Calculated properties

Within PBEsol, CaPtPdIn(110) (space group F-43m, No. 216) (slab thickness = 7.1 Å) is found to have a surface energy of 0.84 J/m2.